Computed values

Li2MnGeO4 in Pmn2_1 was studied in r2SCAN+U, where its V/N equals 11.1 Å³ per atom.
ZrSi6 in Cmcm was studied in r2SCAN meta-GGA, where its V/N equals 18.7 Å³ per atom.